- wurtzite aluminum nitride, Cᵢ defect, charge 0, spin 1, about Cs symmetry, nucleus: Al with 3 N at 1.86 to 1.87 Å and 1 C at 1.91 Å, 1.91 Å from the atom with the most spin, mean of 2 alike: PBEsol on HSE06 geometries (remark: the ground state is unsure; the isotropic part lacks core polarization) isotropic hyperfine parameter a for ²⁷Al 77.2 MHz, ²⁷Al dipolar hyperfine coupling b (A_∥ = a_iso + 2b) 7.82 MHz